DFT results

According to r²SCAN, RhIr5 (Cmmm) has a crystallographic density Dx of 20.86 g/cc, an E_hull (compound itself excluded from the hull) of 1 meV atom⁻¹, a cohesive energy of 6.86 eV atom⁻¹ and a total density of states (TDOS) at EF of 0.89 per eV per atom.
According to r²SCAN, the (10-14) facet of SrGaSn (P6_3/mmc, hexagonal) has a WF of 3.69 eV.
At the r²SCAN level, Hf3Ru4In (R-3m) shows a crystallographic density Dx of 13.14 g/cc, an E_hull (compound itself excluded from the hull) of 0 meV atom⁻¹, a cohesive energy of 6.55 eV atom⁻¹ and a total density of states (TDOS) at EF of 0.46 per eV per atom.
At the the study of doping limits (r²SCAN+rVV10, against HSE06's band edges) level, HoH2I (R-3m) shows an n-type doping limit below the CBM of -0.24 eV and a p-type pinning energy relative to the VBM of 0.54 eV.
At the r²SCAN+rVV10 level, Mg2GaPN4 (Pc, monoclinic) shows a crystallographic density Dx of 3.89 g/cc, an E_hull (compound itself excluded from the hull) of -3 meV atom⁻¹ and a cohesive energy of 4.74 eV atom⁻¹.
According to r²SCAN+rVV10, La3Pt4In7 (C2/m, monoclinic) has a crystallographic density Dx of 10.40 g/cc, an E_hull (compound itself excluded from the hull) of 10 meV atom⁻¹, a cohesive energy of 4.86 eV atom⁻¹ and a total density of states (TDOS) at EF of 0.48 per eV per atom.
According to HSE, AgCdGaTe3 (C222_1, orthorhombic) has a calculated energy band gap of 1.29 eV.
At the HSE level, GaSiTe (R-3m, rhombohedral) shows a calculated energy band gap of 1.38 eV.
At the LDA level, Hf2Ni (I4/mcm, tetragonal) shows a net magnetic moment μ of 0.00 μB/atom.
At the r²SCAN level, the (110) facet of MnPd7 (Fm-3m, cubic) shows a surface energy σ of 1.78 J m-2.
According to r²SCAN+rVV10, a neutral Cd vacancy in KCdAs (P4/nmm) (Cd-rich) has a formation enthalpy of 1.64 eV.
At the r²SCAN+rVV10 level, InGeTe (R-3m, rhombohedral) shows an average volume per atom of 31.2 Å3/atom.
According to r²SCAN, the (100) surface of Y3AgN (Pm-3m) has a surface energy σ of 0.99 J m-2.
According to HSE06+D3, RbSbB2O6 (Pmn2_1, orthorhombic) has a calculated Eg (direct) of 5.56 eV, a calculated electronic band gap Eg with SOC included of 5.12 eV, a crystallographic density Dx of 4.14 g/cc and an E_hull (compound itself excluded from the hull) of 25 meV atom⁻¹.
At the band alignment in G0W0 (on r²SCAN's bands) level, the (111) facet of Sc2Ti2O7 (C2/m, monoclinic) (remark: about 0.9 eV more on a face of like energy) shows an E_vac − E_VBM at the G0W0 level of 8.05 eV and a one-shot GW electron affinity at the most stable facet of 2.07 eV.
At the r²SCAN+U level, wolframite-type NiMoO4 (P2/c, monoclinic) (element: Li) shows a calculated bandgap of the Li-filled structure of 1.36 eV.
At the RPBE level, the (0001) surface of Pd3S4 (R-3m) shows a DFT-RPBE adsorption energy E_ads of H of 0.07 eV, an energy of adsorption of OOH (GGA-RPBE) of 4.367 eV and a relative adsorption energy Ead(H) − Ead(OOH) at the RPBE level of -4.30 eV.
According to r²SCAN+rVV10, defect chalcopyrite ZnAl2Se4 has a bulk modulus K of 48 GPa. Experiment gives it a bulk modulus of 43.7 GPa (defect chalcopyrite, second-order Birch-Murnaghan fit, high-pressure X-ray diffraction).
According to r²SCAN, FeIr3Al4 (P4/mmm, tetragonal) has a bulk modulus K of 240 GPa.
At the r²SCAN+rVV10 level, the (133) facet of CuAu6Al2 (Fmmm, orthorhombic) shows a WF of 5.03 eV.
At the r²SCAN level, K16Na16SiO3(TeO3)15 (P3, trigonal) shows a crystallographic density Dx of 3.55 g/cc, an E_hull (compound itself excluded from the hull) of 59 meV atom⁻¹ and a cohesive energy of 3.78 eV atom⁻¹.
At the GGA-PBEsol level, LaZnC (C2/m, monoclinic) shows an average volume per atom of 19.4 Å3/atom.
According to RPA on RPBE's orbitals, for r²SCAN's lowest face, CsCl-type HfRu has a RPA surface energy of 2.80 J m-2.
At the a hydrogen-like model (on r²SCAN+rVV10's band mass) level, N on Te's site in ScSb3Te6 (R-3m) (remark: a hydrogen-like estimate) shows a HSE06 defect acceptor level above the VBM of 0.00 eV and a deepest defect level from the nearest band edge (HSE06) of 0.00 eV.